Calculated properties

compound	space group	system	functional	remark	result
MgZnIn4O8	F-43m	-3% biaxial strain in the (001) plane	DFT (PBE)	-	energy difference ΔE with respect to the unstrained lattice 15.10 meV/atom; direction-averaged in-plane stress σip (positive for tension) -6.082 GPa
Sr3ZrHf2O9	P4/mmm, tetragonal	(001) in-plane biaxial strain of +1.5%	PET-MAD-S 1.6 (machine-learned potential)	-	energy difference ΔE with respect to the unstrained lattice 7.320 meV/atom; direction-averaged in-plane stress σip (positive for tension) 5.427 GPa
ordered In0.5Ga0.5P	P3m1, trigonal	(0001) in-plane biaxial strain of +2.4%	DFT (r2SCAN)	-	energy difference ΔE with respect to the unstrained lattice 12.96 meV/atom; direction-averaged in-plane stress σip (positive for tension) 3.687 GPa
In6PtGe2O9	Fm-3m, cubic	(001) in-plane biaxial strain of +1.5%	DFT (PBE)	-	energy difference ΔE with respect to the unstrained lattice 2.684 meV/atom; direction-averaged in-plane stress σip (positive for tension) 2.163 GPa
ordered In0.5Al0.5N	Pmc21, orthorhombic	(001) in-plane biaxial strain of +0.8%	PET-OMat-S (machine-learned potential)	-	energy difference ΔE with respect to the unstrained lattice 1.667 meV/atom; direction-averaged in-plane stress σip (positive for tension) 2.514 GPa
nevskite (BiSe)	-	+1.6% (0001) biaxial strain, out-of-plane dimension fixed	PET-MAD-S 1.6+D3(BJ) (machine-learned potential)	-	energy difference ΔE with respect to the unstrained lattice 4.338 meV/atom; direction-averaged in-plane stress σip (positive for tension) 1.411 GPa
Na2O	Fm-3m	+4.5% shear strain between [001] and [110]	DFT (PBEsol)	-	energy difference ΔE with respect to the unstrained lattice 2.294 meV/atom; shear stress 1.162 GPa
Ca3In	Fm-3m, cubic	(001) in-plane biaxial strain of +1%	MACE-MPA-0 (machine-learned potential)	-	energy difference ΔE with respect to the unstrained lattice 0.438 meV/atom; direction-averaged in-plane stress σip (positive for tension) 0.222 GPa
ordered In0.25Sc0.25Al0.5N	P3m1, trigonal	+2% (10-10) biaxial strain, out-of-plane dimension fixed	hybrid DFT (HSE06)	doubtful: it includes the strain energy of another functional's geometry	energy difference ΔE with respect to the unstrained lattice 25.91 meV/atom
6H-SiC	P63mc	+3% uniaxial strain along [0001], other dimensions held	non-SCC DFTB (tight binding)	-	energy difference ΔE with respect to the unstrained lattice 10.24 meV/atom; axial stress under uniaxial loading (tensile positive) 6.060 GPa
ordered In0.625Ga0.375Te0.375Se0.625	Cm, monoclinic	-3% strain along the [010] axis, no transverse cell relaxation	SevenNet-l3i5+D3(BJ) (machine-learned potential)	-	energy difference ΔE with respect to the unstrained lattice 4.633 meV/atom; axial stress under uniaxial loading (tensile positive) -1.667 GPa
Co2NiSi6	P-3m1	-1.2% biaxial strain in the (0001) plane	SevenNet-0 (machine-learned potential)	-	energy difference ΔE with respect to the unstrained lattice 1.461 meV/atom; direction-averaged in-plane stress σip (positive for tension) -1.464 GPa
ordered Sn0.2Ge0.8	R3m, rhombohedral	+2.4% (010) biaxial strain, out-of-plane dimension fixed	MACE-MPA-0 (machine-learned potential)	-	energy difference ΔE with respect to the unstrained lattice 12.20 meV/atom; direction-averaged in-plane stress σip (positive for tension) 2.958 GPa
orthorhombic NaBF4	-	sheared by +1.2% between the [010] and [001] axes	DFT (PBEsol)	-	energy difference ΔE with respect to the unstrained lattice 0.084 meV/atom; shear stress 0.163 GPa
Li2HCl	R-3m	+2% uniaxial strain along [1-100]	DFT (PBEsol)	-	energy difference ΔE with respect to the unstrained lattice 0.708 meV/atom; axial stress under uniaxial loading (tensile positive) 0.855 GPa
Zr3GeO8	I-42m, tetragonal	+2% strain along the [110] axis, no transverse cell relaxation	PET-MAD-S 1.6 (machine-learned potential)	-	energy difference ΔE with respect to the unstrained lattice 5.367 meV/atom; axial stress under uniaxial loading (tensile positive) 7.556 GPa
cubic spinel CdIn2O4	-	+0.5% uniaxial deformation along [110]	WC	-	energy difference ΔE with respect to the unstrained lattice 0.067 meV/atom; axial stress under uniaxial loading (tensile positive) 0.612 GPa
GaBiO4	P3121, trigonal	(0001) in-plane biaxial strain of +3%	SevenNet-l3i5+D3(BJ) (machine-learned potential)	-	energy difference ΔE with respect to the unstrained lattice 2.331 meV/atom; direction-averaged in-plane stress σip (positive for tension) 0.782 GPa
cubic perovskite SrCoO3	Pm-3m	-1.6% biaxial strain in the (001) plane	PET-OMat-S (machine-learned potential)	-	energy difference ΔE with respect to the unstrained lattice 2.561 meV/atom; direction-averaged in-plane stress σip (positive for tension) -2.407 GPa
In2GaAl3P6	Cm, monoclinic	+1% uniaxial deformation along [010]	PET-OMat-S (machine-learned potential)	-	energy difference ΔE with respect to the unstrained lattice 0.716 meV/atom; axial stress under uniaxial loading (tensile positive) 1.022 GPa
BaMo6S8 Chevrel phase	-	(0001) in-plane biaxial strain of -1.6%	PET-OMat-S (machine-learned potential)	-	energy difference ΔE with respect to the unstrained lattice 2.784 meV/atom; direction-averaged in-plane stress σip (positive for tension) -1.511 GPa
CoNi3Si8	Pm-3m	-1.5% biaxial strain in the (111) plane	GFN1-xTB (tight binding)	-	energy difference ΔE with respect to the unstrained lattice 2.362 meV/atom; direction-averaged in-plane stress σip (positive for tension) -1.952 GPa
ordered In0.75Ga0.25Se	P3m1, trigonal	sheared by +5.4% between the [1-100] and [0001] axes	PBE+D3(BJ)	-	energy difference ΔE with respect to the unstrained lattice 1.829 meV/atom; shear stress 0.319 GPa
BaIn2	P4/nmm, tetragonal	-1.5% uniaxial deformation along [110]	DFT (r2SCAN)	-	energy difference ΔE with respect to the unstrained lattice 1.528 meV/atom; axial stress under uniaxial loading (tensile positive) -0.962 GPa
TiW	Cmmm, orthorhombic	(001) in-plane biaxial strain of +1%	EAM (force field)	-	energy difference ΔE with respect to the unstrained lattice 3.891 meV/atom; direction-averaged in-plane stress σip (positive for tension) 3.670 GPa
delta-MoN	P63mc	+2.4% uniaxial strain along [0001]	PET-OMAD-S (machine-learned potential)	-	energy difference ΔE with respect to the unstrained lattice 8.865 meV/atom; axial stress under uniaxial loading (tensile positive) 11.73 GPa
Ti4CN3	C2/m, monoclinic	+2.25% (001) biaxial strain, out-of-plane dimension fixed	MACE-MPA-0 (machine-learned potential)	-	energy difference ΔE with respect to the unstrained lattice 19.28 meV/atom; direction-averaged in-plane stress σip (positive for tension) 13.40 GPa
Ga3As2Sb	P3m1, trigonal	(0001) in-plane biaxial strain of -1%	PET-MAD-S 1.6 (machine-learned potential)	-	energy difference ΔE with respect to the unstrained lattice 2.047 meV/atom; direction-averaged in-plane stress σip (positive for tension) -1.354 GPa
ordered GaTe0.25Se0.5S0.25	P3m1, trigonal	(0001) in-plane biaxial strain of +1.5%	PET-MAD-S 1.6+D3(BJ) (machine-learned potential)	-	energy difference ΔE with respect to the unstrained lattice 3.655 meV/atom; direction-averaged in-plane stress σip (positive for tension) 1.561 GPa
CoNi3Ge2Si2	Pm, monoclinic	(010) in-plane biaxial strain of +0.8%	PET-OMat-S (machine-learned potential)	-	energy difference ΔE with respect to the unstrained lattice 0.515 meV/atom; direction-averaged in-plane stress σip (positive for tension) 0.842 GPa
AgAlSeS	I212121, orthorhombic	(001) in-plane biaxial strain of -3%	PBEsol+D3	-	energy difference ΔE with respect to the unstrained lattice 6.500 meV/atom; direction-averaged in-plane stress σip (positive for tension) -1.653 GPa
Se	P3121, trigonal	(0001) in-plane biaxial strain of -2%	r²SCAN+D3(BJ)	doubtful: it relaxed to a cell whose proportions differ from the given one's by over 8%	energy difference ΔE with respect to the unstrained lattice 2.033 meV/atom; direction-averaged in-plane stress σip (positive for tension) -0.453 GPa